DFT results

With HSE06@PBE, we obtain for the (0001) surface of InGaO3 (space group R-3) (19.1 Å film) an electron affinity χ of 4.37 eV.
Calculations on a HgZnTe₂(112̄0) slab (space group #160) (d_slab = 8.9 Å) with PBEsol yield an electron affinity χ of 3.96 eV.
With HSE06, we obtain for the (112̄0) face of lithium niobite (LiNbO₂) (d_slab = 7.2 Å) an electron affinity χ of 2.26 eV.
Calculations on a 2D form of ε-gallium monotelluride (number of layers: 2) with rev-vdW-DF2 (remark: doubtful) yield an electron affinity χ of 4.20 eV.